Calculated properties

[LDA on r²SCAN+rVV10 geometries] tetragonal P4mm PbZr0.5Ti0.5O3(001) slab between two TiN(001) contacts held at the same potential, 16 cation planes thick, ending in (Zr,Ti)O2 below and PbO above, ordered alloy, rock-salt TiN strained to fit the film, abrupt single-domain model, at the top electrode (remark: the same calculation in r2SCAN+rVV10 missed its lab check; the electrode is strained by up to 5.5%; sensitive to spin; a band edge may be pinned at the Fermi level; carriers spilled into the film in r2SCAN+rVV10, so barriers and fields reflect a pinned band edge, not the interface; electrons in the film probably pin an interface's barrier; includes any change in the interface's bonding): change in electron barrier height on polarisation reversal (pointing away from the electrode minus towards it) = -0.16 eV
[r²SCAN+rVV10] (001)-oriented polar orthorhombic Hf0.5Zr0.5O2 (space group Pca2_1) between short-circuited tantalum-terminated TaN(111) electrodes, 8 cation planes thick, ordered alloy, rock-salt TaN strained to fit the film, abrupt single-domain model, polarization counted from cubic fluorite, with 1 O removed for each outermost cation at its top interface, at the bottom electrode (remark: this method missed its lab check; an electrode reconstructed; includes any change in the interface's bonding): change in electron barrier height on polarisation reversal (pointing away from the electrode minus towards it) = -0.91 eV, eff. screening length = -0.076 Å
[LDA on r²SCAN+rVV10 geometries] shorted capacitor of polar (Pca21) Hf0.5Zr0.5O2 (001) on Ti-ended TiN(111) and under RuAl(110), 8 cation planes thick, ordered alloy, rock-salt TiN and CsCl-type RuAl strained to fit the film, abrupt single-domain model, polarization counted from cubic fluorite, at the bottom electrode (remark: the same calculation in r2SCAN+rVV10 missed its lab check; includes any change in the interface's bonding): change in electron barrier height on polarisation reversal (pointing away from the electrode minus towards it) = 0.54 eV
[spin-polarized r²SCAN+rVV10 on geometries relaxed without spin] a shorted capacitor of wurtzite GaN (0001) between IrO2-ended SrIrO3(001) electrodes, 8 cation planes thick, cubic perovskite SrIrO3 strained to fit the film, single domain (remark: the same calculation in r2SCAN+rVV10 missed its lab check; an electrode reconstructed; an interface reacted; sensitive to spin; includes any change in the interface's bonding): change in electron barrier height on polarisation reversal (pointing away from the electrode minus towards it) = -0.03 eV
[LDA on r²SCAN+rVV10 geometries] (001)-oriented polar orthorhombic Hf0.5Zr0.5O2 (space group Pca2_1) between short-circuited titanium-terminated TiN(111) electrodes, 8 cation planes thick, ordered alloy, rock-salt TiN strained to fit the film, abrupt single-domain model, polarization counted from cubic fluorite, with 1/2 O added and 1/2 H added for each outermost cation at its top interface, at the top electrode (remark: the same calculation in r2SCAN+rVV10 missed its lab check; includes any change in the interface's bonding): change in electron barrier height on polarisation reversal (pointing away from the electrode minus towards it) = -0.25 eV
[PBEsol on r²SCAN+rVV10 geometries] tetragonal P4mm PbZr0.5Ti0.5O3(001) slab between two TiC(001) contacts held at the same potential, 16 cation planes thick, ending in (Zr,Ti)O2 below and PbO above, ordered alloy, rock-salt TiC strained to fit the film, abrupt single-domain model, at the bottom electrode (remark: the same calculation in r2SCAN+rVV10 missed its lab check; the electrode is strained by up to 7.7%; carriers spilled into the film in r2SCAN+rVV10, so barriers and fields reflect a pinned band edge, not the interface; includes any change in the interface's bonding): change in electron barrier height on polarisation reversal (pointing away from the electrode minus towards it) = 0.91 eV
[RPBE on r²SCAN+rVV10 geometries] (0001) slab of GaN in the wurtzite structure between the NiO2 faces of shorted LaNiO3(001) electrodes, thickness 8 cation planes, cubic perovskite LaNiO3 lattice-matched to the film, single-domain (remark: the same calculation in r2SCAN+rVV10 missed its lab check; an electrode reconstructed; an interface reacted; sensitive to spin; includes any change in the interface's bonding): change in electron barrier height on polarisation reversal (pointing away from the electrode minus towards it) = 0.05 eV
[r²SCAN+rVV10] shorted metal/Ga0.67Sc0.33N/metal structure ((0001)-oriented wurtzite film, Re(0001) electrodes), thickness: 8 cation planes, alloy ordering: zigzag chains of the minority cation, electrodes: hcp Re strained to the film, domain state: single (remark: this method missed its lab check; an interface reacted; includes any change in the interface's bonding): change in electron barrier height on polarisation reversal (pointing away from the electrode minus towards it) = -0.15 eV, eff. screening length = -0.006 Å